DFT results

1. intermetallic CaRhIr [Imma, No. 74]: r²SCAN (remark: metallic, and in good metals electrons carry most of the heat) B/G 2.49, longitudinal speed of sound 4.82 km s⁻¹, v_t 2.47 km s⁻¹, mean sound speed 2.76 km s⁻¹, characteristic Debye temperature Θ 316 K, lower limit of lattice thermal conductivity 0.80 W/(m K)